First-principles data

Task: estimate the r2SCAN+rVV10 result for NH on an initially clean (100) surface of TiN (undissociated, 0.86 molecules/nm²) (remark: the program warned about an electronic state; a bond of the surface opens).
Answer: length of the shortest adsorbate-to-surface N-Ti bond 1.71 Å and largest N-H bond length change, adsorbed minus free molecule -0.028 Å